DFT results

a free-standing (001) film of 6 cation layers cut from monoclinic (P21/c) Hf0.5Zr0.5O2, Hf and Zr in alternate planes, 2×1 cell, bare, doped with 1 Mg for Hf and 1 O vacancy per 53 Å² cell, dopants in the second cation layer at the face with the lower vacuum level before doping / PBEsol on r2SCAN+rVV10 geometries (remark: not checked against measurements) / solution energy (taking up rock-salt MgO and giving off monoclinic HfO2): 0.720 eV per Mg / change on doping in the vacuum-level step (face with the higher vacuum level before doping minus face with the lower vacuum level before doping): -0.42 eV